Computed values

Task: estimate the PET-OMAD-S+D3(BJ) (machine-learned potential) result for the lanthanum yttrium selenide LaY3Se8 [Cm] (remark: doubtful: the cell and its end members may not have kept one structure).
Answer: enthalpy of mixing ΔH_mix from the C2/m end members LaSe2 and YSe2 10.44 meV per atom

Q: What does PBEsol give for the lanthanum yttrium selenide LaYSe4 [C2/m] (remark: doubtful: the cell and its end members may not have kept one structure)?
A: The enthalpy of mixing ΔH_mix from the C2/m end members LaSe2 and YSe2 is 21.77 meV per atom.